Within DFT (r2SCAN), Ba1 Ga3 Pd1 in Cmcm is found to have a width of the energy range where the principal components of Re ε differ in sign of 0.00 eV and an absorptive part ε2 of the interband dielectric function averaged from 800 to 2500 nm of 42. SrScAu2 in P4/mmm was studied in DFT (r2SCAN), where its mean Bader basin volume V_Bader of Sr equals 19.2 Å^3, its mean Bader basin volume V_Bader of Sc equals 11.2 Å^3 and its mean Bader basin volume V_Bader of Au equals 30.9 Å^3. Within DFT (r2SCAN), Rh2 Zr13 in P-1 is found to have an unscreened plasma frequency of 2.31 eV, an rms band velocity at the Fermi level of 2.04 ×10⁵ m/s, a bulk resistivity × electron mean free path of 20.2 ×10⁻¹⁶ Ω m², a smallest principal plasma frequency of 2.10 eV, a maximum plasma frequency of 2.59 eV and a best-axis ρλ of 16.3 ×10⁻¹⁶ Ω m². Within DFT (r2SCAN), Ag1 Sn1 Sr1 Y1 in F-43m is found to have a number of 4d electrons per yttrium atom in filled states of 2.0, an yttrium 4d band centre (filled states only, Fermi level at zero) of -2.25 eV, a number of 4d electrons per silver atom in filled states of 9.9, a silver 4d band centre (filled states only, Fermi level at zero) of -5.21 eV, a number of 5s electrons per tin atom in filled states of 1.5 and a tin 5s band centre (filled states only, Fermi level at zero) of -7.69 eV.